Simulation summary

With DFT (r2SCAN), we obtain for Bi3W2SbO12 [P1] (temperature: 900, doping: 19) a peak thermoelectric power factor (PF) for holes at 900 K with a constant relaxation time of 10 fs of 6.6 μW/(cm K²), a doping-optimized p-type power factor along the most favorable axis at 900 K for a 10 fs scattering time of 14.5 μW/(cm K²) and a p-type PF_best/PF_worst at 900 K and the optimal doping for the best axis of 8.2.